Simulation summary

Crystal  Symmetry  System  Theory  Remark  Result
tetragonal LiFe$_3$Ir$_4$  P4/mmm  -  r2SCAN  -  formation energy -0.15 eV per atom
hexagonal VAl$_{12}$  P6$_3$/m  -  r2SCAN  -  maximum local moment m$_{max}$ 1.90 μB; saturation magnetic polarisation J$_s$ 0.13 T; absolute DOS spin polarization at E$_F$ 9 %; energy advantage of parallel spin alignment over the best alternative arrangement 67 meV per magnetic atom
orthorhombic DyScS$_3$  Pnma  (121) face, alternate slab termination  r2SCAN+rVV10  -  surface energy per unit area 0.99 J m-2
orthorhombic FeCo$_2$Si$_3$  P2$_1$2$_1$2$_1$  (001) face  r2SCAN  -  workfunction 4.55 eV
trigonal CaIr$_2$P$_2$  P3$_2$21  start: r²SCAN  GW (G0W0@r2SCAN)  -  theoretical E$_{gap}$ 0.57 eV
rhombohedral Ti$_6$TaZn$_3$Ga$_{18}$  R$\bar{3}$  (0001) face  r2SCAN  on (0001), next to Ta  r2SCAN activation energy for dissociation of adsorbed H$_2$ 0.36 eV; energy of the H$_2$ dissociation transition state with the r2SCAN functional -0.17 eV
orthorhombic SiC$_2$H$_3$F$_3$  Pma2  -  r2SCAN+rVV10  -  mass per unit volume 1.97 g/cm³; energy above the convex hull of competing phases 62 meV/atom; cohesive energy E$_c$ 4.80 eV per atom
orthorhombic KHg$_2$I  Cmcm  -  r2SCAN+rVV10  -  magnetic moment 0.00 μ_B/atom
monoclinic SrLaMgSbO$_6$  P2$_1$  (010) face  r2SCAN  -  surface energy per unit area 1.50 J m-2
tetragonal LaCo$_4$AlO$_3$N  P4mm  -  r2SCAN  the magnetic order is undecided  energy advantage of parallel spin alignment over the best alternative arrangement 0.0 meV per magnetic atom
ZrSb  Cmcm  (001) surface  r2SCAN  perhaps lowered by a distortion  surface energy per unit area 0.86 J m-2
tetragonal Th$_6$Pt$_4$Sn$_3$  I4/mcm  -  r2SCAN  -  bulk modulus B$_0$ 88 GPa